1. AlFe5 (space group C2/m, no. 12): r²SCAN+rVV10 density of states within about 0.4 eV of the Fermi energy 0.564 states/eV per atom, electron spin polarization in an energy window around E_F -36.49 %, maximum atom-resolved spin moment 2.762 Bohr magnetons
2. antifluorite magnesium germanide (space group Fm-3m, no. 225), Ag_Mg center, 1 out of 16: HSE06 calculated electronic gap between occupied and empty levels 0.000 eV
3. MgBi2O6 (space group P42/mnm), (001) surface, 4.9 Å film: GW (G₀W₀@r²SCAN) calculated minimum direct band gap 3.694 eV; vs measured: bulk MgBi2O6 (P42/mnm): optical gap 1.61 eV (diffuse reflectance)
4. Y6GaAs2Se3 (space group C2/m), neutral C interstitial, 36-atom cell: LDA density of states within about 0.4 eV of the Fermi energy 0.299 states/eV per atom
5. Ca3SeC3(11-20) (space group P-6m2, no. 187), 4.0-Å-thick slab: PBEsol EA 2.1 eV
6. TiS2I2 (space group P-1), sheet, 1 layer: rVV10 valence band maximum below the vacuum level 5.9 eV
7. ZnBeSeTe (space group R3m, no. 160), P_Se center, 1 out of 7: r2SCAN unit-cell parameter a 3.986 Å, unit-cell parameter c 19.58 Å, average distance from the dopant site to its 4 nearest neighbors 2.248 Å, change in average atomic volume -0.938 %
8. Pb4Cs4I9Br3 (space group Pm, no. 6): r2SCAN directionally averaged hole effective mass (harmonic mean) 1.306 m0, energy of mixing ΔE_mix (reference states: CsPbBr3 and CsPbI3, both in space group Pnma) 8.090 meV/atom